Computed values

gas-phase dissociative ionization e⁻ + EtOH → CH2CH2OH⁺ (rearranged) + H + 2 e⁻, parent molecule: ethanol
functional: B2GP-PLYP-D3(BJ)//ωB97X-D3(BJ)
remark: this method's mean absolute error is over its lab check's limit
thermochemical threshold energy at 0 K: 10.60 eV

monoclinic (P21/c) HfO2 with Te on 6.25% of the cation sites, stress-free, one quasi-random Hf30Te2O64 cell
functional: DFT (PBEsol)
remark: not checked against measurements
mean optical permittivity: 5.10

shorted FeCAP made of (001)-oriented Pca21 Hf0.5Zr0.5O2 and W(110) electrodes, 8 cation planes thick, ordered alloy, bcc W strained to fit the film, abrupt single-domain model, polarization counted from cubic fluorite, with 1/2 O added for each outermost cation at its top interface, polarized away from the top interface, planes counted from the interface that the polarization points away from
functional: r2SCAN+rVV10
remark: not checked against measurements
density of states at the Fermi level in cation plane 1: 0.057 per eV per cation
density of states at the Fermi level in cation plane 2: 0.0027 per eV per cation
density of states at the Fermi level in cation plane 3: 0.00018 per eV per cation
density of states at the Fermi level in cation plane 4: 1.4e-05 per eV per cation
density of states at the Fermi level in cation plane 5: 4.9e-05 per eV per cation
density of states at the Fermi level in cation plane 6: 0.00054 per eV per cation

SiO2(101) (α-cristobalite, single SiOH: 4.9 nm⁻²), Al atom (in CH3AlCl; bonded to C and Cl, and to 2 O of the surface) of the adsorbed product of the step O-H* + AlMe2Cl → O-AlMeCl* + CH4, coverage 0.61 per nm²
functional: HSE06 ΔSCF on r2SCAN+rVV10 geometries
remark: its lab check passed, but had no case like this; its calibration, in a metal, may not carry over; the product may have lower forms
core-level Al 2p3/2 binding energy (from the vacuum level of the adsorbate-free surface, calibrated to one measured line): 80.00 eV

(320)-oriented cubic RuAl surface (space group Pm-3m, No. 221), unreconstructed, vicinal to (110), lowest-energy edge termination in PBEsol at midway chemical potentials, whose least coordinated atom is Al with 8 neighbours, with 0.5 more Al atoms per period than the crystal and its terraces would have
functional: RPBE on rescaled PBEsol geometries
remark: not checked against measurements
work function: 4.3 eV

Ru4/MoS2 monolayer, freestanding, with 1 in 16 top S atoms vacant, unreacted with the surface
functional: r2SCAN+rVV10
remark: this method missed its lab check; rests on an intact structure that is metastable against reacting with the surface
energy of the heaped or upright form less the flat-lying form: -0.33 eV

a-InGaZnO4 slab with 6.9 surface OH per nm², reaction [C4H9S]* + Ru(tmm)(CO)3 → [C4H9S]Ru(tmm)(CO)2* + CO (Ru(tmm)(CO)3 = tricarbonyl(trimethylenemethane)ruthenium) at a full inhibitor layer of butanethiol (bound by BuSH + OH* → C4H9S* + H2O; 5.2 per nm²), 1.16 nm² cell, gas at 10 Pa
functional: transition-state theory on rev-vdW-DF2//r2SCAN+rVV10
remark: not checked against measurements; a higher saddle may lie on the way; from a constrained structure, not a true saddle; one patch of a glass that a learned potential made; the slab has a lower form; with estimated vibrations
Arrhenius activation energy of the reaction from the adsorbed state (250 °C): 2.98 eV
log10 of the rate constant of the reaction from the adsorbed state in s⁻¹ (250 °C): -15.8
log10 of the reaction probability per collision (250 °C): -30.3

wurtzite AlN (space group P63mc, No. 186), Pt at an interstitial site, in the lowest form on its migration path
functional: DFT (PBEsol)
remark: not checked against measurements
lowest principal value of the elastic dipole (positive if it expands the crystal) (charge 0): 18.6 eV
middle principal value of the elastic dipole (positive if it expands the crystal) (charge 0): 19.0 eV
highest principal value of the elastic dipole (positive if it expands the crystal) (charge 0): 33.0 eV